Calculations on V_O with 2 added H near the a-Al2O3/a-SiO2 interface (1.2 Å into the amorphous Al2O3 from interface 1) with DFT-HSE06 (remark: one site in one model; a nearby site is lower; a lower state of another sort isn't counted; not checked against measurements) yield an E_bind(2 H) referenced to free atoms, positive for binding, q = 0 for both initial and final states of 5.61 eV and a total binding energy with respect to 2 isolated H atoms (positive = stable), Fermi level at the a-Al2O3 conduction band edge of 5.61 eV.
Calculations on an O vacancy with added 2 H near the interface of HfO2 on Si(001) (0.3 Å into the amorphous HfO2 from interface 1, the upper (001) face of Si against HfO2) with HISS (remark: one site in one model; the defect moves or rebonds away from this site; a nearby site is lower; not checked against measurements) yield an E_bind(2 H) referenced to free atoms, positive for binding, q = 0 for both initial and final states of 4.86 eV and a binding energy (positive if bound) relative to 2 free H atoms (Fermi level at the CBM of Si) of 4.86 eV.
Calculations on O-deficient site (V_O) with 2 H added, close to the monoclinic HfO2(001)/a-SiO2 interface (0.5 Å into the monoclinic HfO2 from interface 2) with DFT-r2SCAN (remark: one site in one model; includes a wider rearrangement of the stack; not checked against measurements) yield an E_bind(2 H) referenced to free atoms, positive for binding, q = +1 for both initial and final states of 5.14 eV, an E_bind(2 H) referenced to free atoms, positive for binding, q = 0 for both initial and final states of 6.69 eV, a binding energy (positive if bound) relative to 2 free H atoms (Fermi level at mid-gap of monoclinic HfO2) of 6.19 eV and a binding energy (positive if bound) relative to 2 free H atoms (Fermi level at the CBM of monoclinic HfO2) of 6.48 eV.
Calculations on V_In with 2 added H near the a-HfO2/a-In3GaZn2O8 interface (3.2 Å into the amorphous In3GaZn2O8 from interface 1) with DFT-r2SCAN (remark: one site in one model; includes a wider rearrangement of the stack; the passivant doesn't stay bonded at the defect; not checked against measurements) yield an E_bind(2 H) referenced to free atoms, positive for binding, q = +1 for both initial and final states of 8.39 eV.
Calculations on V_O with 2 added H near the a-HfO2/a-InGa3Zn2O8 interface (1.0 Å into the amorphous HfO2 from interface 1) with DFT-HSE06 (remark: one site in one model; includes a wider rearrangement of the stack; a lower structure may be missing; the passivant doesn't stay bonded at the defect; not checked against measurements) yield a total binding energy with respect to 2 isolated H atoms (positive = stable), Fermi level at the a-InGa3Zn2O8 valence band edge of 10.52 eV, an energy required to remove 2 H as free atoms, with EF at the mid-gap of amorphous InGa3Zn2O8 of 7.66 eV and a total binding energy with respect to 2 isolated H atoms (positive = stable), Fermi level at the a-InGa3Zn2O8 conduction band edge of 4.80 eV.
With DFT-HSE06, we obtain for V_O with 2 added H near the a-Al2O3/a-InGaZnO4 interface (2.5 Å into the amorphous InGaZnO4 from interface 2) (remark: one site in one model; a nearby site is lower; a lower state of another sort isn't counted; a lower structure may be missing; the passivant doesn't stay bonded at the defect; includes a wider rearrangement of the stack; an unsure charge correction; not checked against measurements) a total binding energy with respect to 2 isolated H atoms (positive = stable), Fermi level at the a-InGaZnO4 valence band edge of 10.64 eV and an energy required to remove 2 H as free atoms, with EF at the mid-gap of amorphous InGaZnO4 of 8.02 eV.
With DFT-r2SCAN, we obtain for V_O with 2 added H near the a-Al2O3/a-In3GaZn2O8 interface (5.2 Å into the amorphous Al2O3 from interface 1) (remark: one site in one model; not checked against measurements) an E_bind(2 H) referenced to free atoms, positive for binding, q = +1 for both initial and final states of 4.05 eV and an E_bind(2 H) referenced to free atoms, positive for binding, q = 0 for both initial and final states of 5.73 eV.
Calculations on V_O + 2H near the interface of a-Al2O3 on bixbyite In2O3(001) (2.4 Å into the bixbyite In2O3 from interface 1) with DFT-r2SCAN (remark: one site in one model; the passivant doesn't stay bonded at the defect; a nearby site is lower; a lower state of another sort isn't counted; its depth differs with its charge; not checked against measurements) yield a binding energy (positive if bound) relative to 2 free H atoms (Fermi level at the VBM of bixbyite In2O3) of 7.84 eV and a binding energy (positive if bound) relative to 2 free H atoms (Fermi level at mid-gap of bixbyite In2O3) of 6.18 eV.
With HISS, we obtain for an O vacancy with added 2 H near the interface of amorphous SiO2 on amorphous InGaZnO4 (1.6 Å into the amorphous SiO2 from interface 1) (remark: one site in one model; the passivant doesn't stay bonded at the defect; includes a wider rearrangement of the stack; its depth differs with its charge; not checked against measurements) a total binding energy with respect to 2 isolated H atoms (positive = stable), Fermi level at the a-InGaZnO4 valence band edge of 11.27 eV and an energy required to remove 2 H as free atoms, with EF at the mid-gap of amorphous InGaZnO4 of 7.72 eV.
With DFT-r2SCAN, we obtain for an O vacancy with added 2 H near the interface of amorphous HfO2 on amorphous InGaZn4O7 (1.0 Å into the amorphous HfO2 from interface 1) (remark: one site in one model; the defect moves or rebonds away from this site; a lower structure may be missing; the passivant doesn't stay bonded at the defect; its depth differs with its charge; not checked against measurements) a total binding energy with respect to 2 isolated H atoms (positive = stable), Fermi level at the a-InGaZn4O7 valence band edge of 8.47 eV, an energy required to remove 2 H as free atoms, with EF at the mid-gap of amorphous InGaZn4O7 of 7.14 eV and a total binding energy with respect to 2 isolated H atoms (positive = stable), Fermi level at the a-InGaZn4O7 conduction band edge of 5.82 eV.
Calculations on V_O with 2 added H near the a-Al2O3/a-InGa3Zn2O8 interface (2.6 Å into the amorphous InGa3Zn2O8 from interface 1) with DFT-r2SCAN (remark: one site in one model; includes a wider rearrangement of the stack; a lower structure may be missing; not checked against measurements) yield an E_bind(2 H) referenced to free atoms, positive for binding, q = +2 for both initial and final states of 5.68 eV and a total binding energy with respect to 2 isolated H atoms (positive = stable), Fermi level at the a-InGa3Zn2O8 conduction band edge of 5.68 eV.
Calculations on a regular C-C bond with added 2 H near the interface of SiO2 on the polar faces of 4H-SiC (model 4) (1.1 Å into the 4H-SiC from interface 1, the Si face, (0001), of 4H-SiC against SiO2) with HISS (remark: one site in one model; the defect moves or rebonds away from this site; not checked against measurements) yield an E_bind(2 H) referenced to free atoms, positive for binding, q = +2 for both initial and final states of 5.43 eV, an E_bind(2 H) referenced to free atoms, positive for binding, q = +1 for both initial and final states of 5.50 eV, an E_bind(2 H) referenced to free atoms, positive for binding, q = 0 for both initial and final states of 4.85 eV, a binding energy (positive if bound) relative to 2 free H atoms (Fermi level at the VBM of 4H-SiC) of 5.43 eV, a binding energy (positive if bound) relative to 2 free H atoms (Fermi level at mid-gap of 4H-SiC) of 4.85 eV and a binding energy (positive if bound) relative to 2 free H atoms (Fermi level at the CBM of 4H-SiC) of 4.85 eV.